Computed values

Task: estimate the r²SCAN result for Mn3Ge5 [P-4n2].
Answer: shear modulus G 63 GPa and modulus of elasticity in tension 145 GPa

Q: What does r²SCAN give for Co₃In₂Sn₂ [Immm, no. 71]?
A: The shear modulus G is 62 GPa and the modulus of elasticity in tension is 159 GPa.

Q: What does r²SCAN give for Ca₂Pt₁₂Si₇ [P-3, no. 147]?
A: The shear modulus G is 50.9 GPa and the modulus of elasticity in tension is 140 GPa.

Q: What does r2SCAN+U give for Mg2VO4 [I41/amd]?
A: The shear modulus G is 54 GPa and the modulus of elasticity in tension is 146 GPa.

Task: estimate the r2SCAN+U result for MgCoAs₂O₇ [P2₁/c, no. 14].
Answer: shear modulus G 49 GPa and modulus of elasticity in tension 127 GPa

Task: estimate the r²SCAN result for Y₃Fe₄Al₂ [P-1, no. 2].
Answer: shear modulus G 53 GPa and modulus of elasticity in tension 131 GPa

Q: What does r²SCAN give for W2CoB2 [Immm]?
A: The shear modulus G is 228 GPa and the modulus of elasticity in tension is 564 GPa.

Q: What does r²SCAN give for ReNi [P4/mmm, no. 123]?
A: The shear modulus G is 117 GPa and the modulus of elasticity in tension is 312 GPa.